* 3-cation-layer free-standing (100) slab of C2/m θ-Al2O3, indices based on a 11.8 × 2.9 × 5.6 Å unit cell, bare surfaces: r2SCAN+rVV10 (remark: not checked against measurements) interlayer spacing between cation layers 1 and 2 (numbered from the surface with the higher vacuum level) 2.961 angstrom, interlayer spacing between cation layers 2 and 3 (numbered from the surface with the higher vacuum level) 2.844 angstrom
* formation of [Ru(C4H4O6)(H2O)4]⁺ from [Ru(H2O)6]³⁺ and C4H4O6²⁻ in aqueous solution with release of 2 H2O, ligand, in any protonation state: L-tartrate: ωB97M-V/C-PCM//B3LYP-D4 with no outer waters (remark: the same calculation in ωB97M-V/SMD missed its lab check) base-10 logarithm of the binding constant K at 25 °C 38.8
* gas-phase ion-pair formation e⁻ + AlMe(NMe3) → Al(NMe3)⁺ + CH3⁻ + e⁻: B2GP-PLYP-D3(BJ)//ωB97X-D3(BJ) (remark: not checked against measurements) thermochemical threshold Eth(0 K) 7.46 eV
* a-Si:H supercell of composition H12Si108 (hydrogen atomic fraction 10%), reaction Si-H + H2O → Si-OH + H2 of one molecule with one Si-H bond, at one 1.5 Å bond picked for a low transition state, with the attacked Si bonded to H at 1.50, Si at 2.32, Si at 2.37 and Si at 2.38 Å, and the leaving H to 1 Si: transition-state theory on r2SCAN+rVV10 (remark: not checked against measurements; a learned potential made the glass; other bonds change too; some cells of the glass have a lower form; may be several orders of magnitude too high; no tunnelling or back reaction) decadic logarithm of the rate in s⁻¹, normalised per bond, with the dissolved molecules in equilibrium with 1 bar of gas at 25 °C -19.4
* O vacancy close to the Al0.25Ga0.75N(0001)/Al2O3 interface, interface 1, Al0.25Ga0.75N (0001) (Ga face)/amorphous Al2O3, d = 4.8 Å into the Al2O3, site bonded to 3 Al atoms: HISS (remark: one site in one model; a nearby site is lower; a lower state of another sort isn't counted; not converged with the cell's size; a lower structure may be missing; the same calculation in HSE06 missed its lab check) Hubbard U of the defect level, U_eff, with q = +1 as the middle charge state 0.19 eV
* pair of neutral He and Cr atoms in vacuum, ΔE = E_pair − ΣE_atom, lowest electronic state identified: scalar-relativistic CCSD(T) (remark: not checked against measurements) interaction energy at a separation of 1.3 Å 3.462 eV, interaction energy at a separation of 1.4 Å 2.413 eV, interaction energy at a separation of 1.5 Å 1.650 eV, interaction energy at a separation of 1.6 Å 1.170 eV, interaction energy at a separation of 1.8 Å 0.661 eV, interaction energy at a separation of 2 Å 0.420 eV
* bare W(110) surface, reaction [C5H4N]* + Hf(MeCp)2Me(OMe) → Me* + [C5H4N]Hf(MeCp)2(OMe)* (Hf(MeCp)2Me(OMe) = methoxo(methyl)bis(methylcyclopentadienyl)hafnium) at a full inhibitor layer of pyridine (bound by pyridine → C5H4N* + ½ H2; 4.7 per nm²), less one molecule per cell,, A = 1.48 nm², P = 10 Pa: transition-state theory on r2SCAN+rVV10 (remark: not checked against measurements; from a constrained structure, not a true saddle; the top may be a constrained point on the way into the layer; with estimated vibrations) log10 of the attempt frequency for reaction from the adsorbed state in s⁻¹ at 250 °C 9.7, lg(k/s⁻¹) for the reaction starting from the adsorbed state, 250 °C 2.8
* gas-phase dissociation ZrCl2(OMe)2 → ZrCl(OMe)2 + Cl: B2GP-PLYP-D3(BJ)//ωB97X-D3(BJ) (remark: not checked against measurements) BDE at 0 K 5.13 eV